With DFT (r2SCAN), we obtain for the random-alloy phase of ScxNp1−xN (x = 0.733) [#225] a V/N of 12.4 Å³/atom.